First-principles data

ZrTaMo2S8 (Pmm2) by r2SCAN+D3(BJ) -> unit-cell parameter a 3.295 angstrom, lattice parameter b 12.22 angstrom, c-axis length 5.759 angstrom
Mn3Rh2Se8 (C2/m), Ir dopant on a Rh site (Ir_Rh), site fraction 1/4 by r2SCAN (remark: not the ground state) -> unit-cell parameter a 12.62 angstrom, lattice parameter b 7.299 angstrom, c-axis length 6.539 angstrom, mean distance between the dopant and its 6 nearest neighbours 2.504 angstrom, volumetric strain based on volume per atom 0.300 %
Al4N3P (Pm), Sb dopant on a P site (Sb_P), site fraction 1/4 by HSE06 -> unit-cell parameter a 5.324 angstrom, lattice parameter b 3.301 angstrom, c-axis length 5.808 angstrom, mean distance between the dopant and its 4 nearest neighbours 2.443 angstrom, volumetric strain based on volume per atom 2.596 %
Cd2HgS2Te (I-4m2), Au dopant on a Cd site (Au_Cd), site fraction 1/10 by r2SCAN -> unit-cell parameter a 4.297 angstrom, c-axis length 18.44 angstrom, mean distance between the dopant and its 4 nearest neighbours 2.609 angstrom, volumetric strain based on volume per atom -0.897 %